Simulation summary

Calculations on Sn4Se5S3 (Cm, no. 8) with r²SCAN yield a smallest first-neighbour distance of sulfur of 2.592 angstrom and a longest S bond length in the first coordination shell of 2.605 angstrom.
Calculations on AlSc2N3 (P-3m1, no. 164) (-1.6% axial strain in the [0001] direction) with r²SCAN yield a cell volume per atom of 10.3 Å3/atom.